r2SCAN predicts that B substituting for Si at the Σ9 (221)[1-10] symmetric tilt grain boundary in diamond-cubic Si (charge 0, one solute atom per 1.33 nm²) (remark: not checked against measurements; its zero is rough, as the thin grains aren't like the bulk; a carrier is delocalized, so it depends on the cell's size) has an energy change on moving the solute from a substitutional site in bulk Si to the most stable segregation site of -0.19 eV.